Computed values

r2SCAN+U predicts that monoclinic Rb$_3$Mo$_2$O$_8$ (No. 12) has an atomic volume of 19.1 Å³ per atom.

r2SCAN gives TiNb3O6 (R-3) a K$_0$ of 164 GPa.

r2SCAN+rVV10 gives orthorhombic Li$_{12}$Ca$_6$PbSi$_5$S$_{24}$ (No. 16) a density ρ of 2.56 g/cc, a decomposition energy (negative if stable) of 39 meV atom⁻¹ and a cohesive energy of 4.26 eV/atom.

r2SCAN predicts that the orthorhombic CoSbSe(001) surface (No. 61) (remark: on (001), next to Co and Se) has a dissociative adsorption barrier of gas-phase H$_2$ (r2SCAN) of 1.13 eV, an E$_a$(H$_2$* dissociation, r2SCAN) of 1.59 eV, an E$_{TS}$(H$_2$ dissociation, r²SCAN) of 1.13 eV and an E$_{FS}$(H$_2$ dissociation, adjacent fragments, r²SCAN) of 0.50 eV.